Formula & Symmetry & System & Method & Result \\
\hline
SiS2 & - & (110) film, about 14 Å thick, with Te for the outermost S & HSE06 & calculated Eg 2.5 eV \\
Al2Th & Fd-3m & substitutional Zn impurity at the Al site (Zn_Al), 1 out of 16 & PET-OMat-S (machine-learned potential) & substitution energy E_sub 0.2 eV \\